First-principles data

When 3C-GaP (+2.4% biaxial strain parallel to (001)) is calculated with GW (G₀W₀@PBE), the calculated band gap is 1.6 eV. Experimentally, unstrained GaP (cubic, F-43m) has a band gap of 2.26 eV (300 K).